Within PBE, PtAg3CuAl3 [P4mm] is found to have a formation enthalpy of -0.18 eV per atom.